Simulation summary

Formula; Space group; Functional; Density of states within about 0.2 eV of the Fermi level [states/eV per atom]; Mean Fermi velocity [10⁵ m/s]; Spin polarisation near the Fermi level [%]; Largest spin moment on one atom [μB]; Magnetocrystalline anisotropy (positive for an easy axis) [meV/atom]; Magnetocrystalline anisotropy per volume (positive for an easy axis) [MJ/m³]; observed
Fe3Al; Fm-3m; DFT-PBEsol; 0.889; 2.394; -36.14; 2.307; 0.000; 0.000; ordered moment = 1.46 μB (D03, for Fe, 298 K, A site, neutron diffraction), magnetic anisotropy constant = -0.008 MJ/m³ (298 K, annealed, fully ordered, 13.9 wt% Al)